{"compound": "CoOF", "space_group": "P4_12_12", "method": "WC", "remark": "not the ground state", "DOS near E_F (about ±0.4 eV) [states/eV per atom]": 0.706, "spin polarization near the Fermi level [%]": -40.80, "largest atomic spin magnetic moment [μ_B]": 1.655}
{"compound": "CoCu2O3", "space_group": "Cmmm", "method": "MACE-MPA-0 (machine-learned potential)", "remark": "not the ground state; without LO-TO splitting", "top zone-centre optical mode [cm⁻¹]": 613}
{"compound": "Ba2MnGa2O6", "space_group": "R-3m", "method": "SevenNet-l3i5 (machine-learned potential)", "elastic stiffness constant C44 [GPa]": 0.43, "ν (Hill average)": 0.396}
{"compound": "Sc3SbIn2F14", "space_group": "Imm2", "method": "r2SCAN", "lattice parameter along the a axis [Å]": 6.686, "unit-cell parameter b [Å]": 8.307, "lattice parameter c [Å]": 10.94, "density [g/cm^3]": 4.113, "average nearest-neighbor distance [Å]": 2.158, "shortest bond length from F to its first coordination sphere [Å]": 1.991}
{"compound": "Sr2LuAsO6", "space_group": "C2/m", "method": "r2SCAN", "cell volume per atom [Å³/atom]": 13}
{"compound": "W3Co3Pt2", "space_group": "Pmm2", "method": "EV93", "calculated band gap [eV]": 0.0}
{"compound": "CoAg5", "space_group": "P4/mmm", "method": "MACE-MPA-0 (machine-learned potential)", "remark": "without LO-TO splitting", "top zone-centre optical mode [cm⁻¹]": 170}
{"compound": "FeSi5", "space_group": "I4/mcm", "system": "on the lattice of FeGa5", "method": "HSE12", "magnetization M [μB per atom]": 0.4}
{"compound": "Sn2PtSe6", "space_group": "C2/m", "system": "+2% biaxial strain in the (001) plane, other dimensions held", "method": "HSE06", "calculated band gap [eV]": 1.1}
{"compound": "HgSnSTe", "space_group": "R3m", "method": "SevenNet-l3i5 (machine-learned potential)", "formation enthalpy [eV/atom]": -0.2}
{"compound": "Au4Sn2BiSb", "space_group": "I-4m2", "method": "HSE06", "DOS near E_F (about ±0.2 eV) [states/eV per atom]": 0.342}
{"compound": "SnSc4Te7", "space_group": "P-3m1", "method": "vdW-DF2", "calculated lowest direct band-gap energy E_dir [eV]": 0.910}